First-principles data

According to RPBE ΔSCF on r2SCAN+rVV10 geometries, a Cl atom (bonded to Si) of intact adsorbed SiMeCl3 on bare Mo(110) slab (coverage 0.89 per nm²) (remark: not checked against measurements; at best metastable, as a reacted form is lower; the hole is probably overscreened in this small cell; a charge-transfer final state, so the main line may lie higher) has a core-level Cl 2p3/2 binding-energy shift (relative to Cl bonded to Si in gaseous SiMeCl3, after adding the adsorbate-free surface's work function) of -0.96 eV.
At the hybrid DFT (HSE06) level, V_O near the HfO2/GaN(0001) interface (0.8 Å into the amorphous HfO2 from interface 1, the Ga face, (0001), of GaN against HfO2) (remark: one site in one model; shallow levels aren't counted; includes a wider rearrangement of the stack; a lower structure may be missing) shows a q(EF = E_VBM), GaN of 2 e and a favored charge state under n-type-limit conditions, EF = EC of GaN of 0.00 e.
At the HSE06 on r2SCAN geometries level, an O atom (bonded to 1 Ga and 2 Zn; 2.84 Å from the defect) at an O vacancy holding two H (charge 0; as two H on metals; the missing O was bonded to 1 In and 2 Ga; nearest metals In at 1.9 Å, Ga at 2.0 Å, Ga at 2.5 Å, Ga at 3.2 Å and Ga at 3.6 Å) in In-Ga-Zn oxide (amorphous, 2:3:1 metal atomic ratio) (remark: such values missed their lab check; a learned potential made the glass; includes a lasting rearrangement of the glass) shows a ¹⁷O quadrupole coupling constant (C_Q) of 3.78 MHz.
According to transition-state theory with Eckart tunneling on r2SCAN-D4//ωB97X-D3(BJ), PH3 oxidative addition at Rh(Me-amd)(CO)2 forming RhH(Me-amd)(PH2)(CO)2 in the gas phase (Me-amd: N,N'-dimethylacetamidinate) (remark: the same calculation in ωB97M-V missed its lab check on rates; may be far slower at low pressure) has a log₁₀[k∞(100 °C)/(cm³ molec⁻¹ s⁻¹)] of -20.7, a log₁₀[k∞(200 °C)/(cm³ molec⁻¹ s⁻¹)] of -19.2, a log₁₀[k∞(300 °C)/(cm³ molec⁻¹ s⁻¹)] of -18.2 and a log₁₀[k∞(400 °C)/(cm³ molec⁻¹ s⁻¹)] of -17.5.